DFT results

formula	symmetry	theory	result	measured
SnSi3O8	Fmm2	r²SCAN	ρ 2.302 g/cc; average nearest-neighbor distance ⟨dNN⟩ 1.629 Å; unit-cell edge length a 5.415 Å; lattice parameter b 12.92 Å; lattice parameter c 13.65 Å; average nearest-neighbor distance at the 4-coordinate Sn site 1.906 Å	-
fcc copper	-	PBEsol	ρ 9.289 g/cc; average nearest-neighbor distance ⟨dNN⟩ 2.523 Å; unit-cell edge length a 3.568 Å; average nearest-neighbor distance at the 12-coordinate Cu site 2.523 Å	density 8.94 g/cm³ (fcc), a = 3.608 Å (fcc, polycrystal, electrodeposited, 99.8% pure)
Mg2O6SiSn	#8	PBE	ρ 4.339 g/cc; average nearest-neighbor distance ⟨dNN⟩ 1.884 Å; unit-cell edge length a 12.12 Å; lattice parameter b 3.057 Å; lattice parameter c 6.283 Å; conventional unit cell angle β 106.6 degrees	-
B1 zirconium mononitride	-	PBE	ρ 7.199 g/cc; unit-cell edge length a 4.596 Å	density 7.1 g/cm³, a = 4.62 Å (NaCl type (B1))
Ir2TaTi	#123	PBEsol	ρ 16.87 g/cc; average nearest-neighbor distance ⟨dNN⟩ 2.684 Å; unit-cell edge length a 2.892 Å; lattice parameter c 7.218 Å; average nearest-neighbor distance at the 12-coordinate Ti site 2.723 Å	-
CNVW	#156	PBEsol	ρ 11.44 g/cc; average nearest-neighbor distance ⟨dNN⟩ 2.118 Å; unit-cell edge length a 2.827 Å; lattice parameter c 5.468 Å; average nearest-neighbor distance at the 6-coordinate V site 2.110 Å	-
Ni2SSe	#187	PBEsol	ρ 6.887 g/cc; average nearest-neighbor distance ⟨dNN⟩ 2.391 Å; unit-cell edge length a 3.524 Å; lattice parameter c 5.122 Å; average nearest-neighbor distance at the 6-coordinate Ni site 2.404 Å	-
Al5Nb	#167	PBE	ρ 3.845 g/cc; average nearest-neighbor distance ⟨dNN⟩ 2.754 Å; unit-cell edge length a 5.057 Å; lattice parameter c 26.65 Å; average nearest-neighbor distance at the 12-coordinate Nb site 2.847 Å	-
CHf4N3	#221	PBE	ρ 13.43 g/cc; average nearest-neighbor distance ⟨dNN⟩ 2.281 Å; unit-cell edge length a 4.562 Å; average nearest-neighbor distance at the 6-coordinate Hf site 2.281 Å	-
LaLuO3	P3m1	r²SCAN	ρ 8.229 g/cc; average nearest-neighbor distance ⟨dNN⟩ 2.289 Å; unit-cell edge length a 3.766 Å; lattice parameter c 5.945 Å; average nearest-neighbor distance at the 4-coordinate Lu site 2.197 Å	-
HfSi4Ta	#22	PBEsol	ρ 8.731 g/cc; average nearest-neighbor distance ⟨dNN⟩ 2.578 Å; unit-cell edge length a 4.895 Å; lattice parameter b 8.395 Å; lattice parameter c 8.735 Å; average nearest-neighbor distance at the 14-coordinate Hf site 2.889 Å	-
VSi2C3	P3m1	PBE	ρ 3.640 g/cc; average nearest-neighbor distance ⟨dNN⟩ 1.908 Å; unit-cell edge length a 3.119 Å; lattice parameter c 15.50 Å; average nearest-neighbor distance at the 4-coordinate V site 1.949 Å	-